First-principles data

Calculations on monoclinic CsRbIn2Cl6 in Cm, monoclinic with HSE06 yield a calculated band gap E_g of 4.2 eV.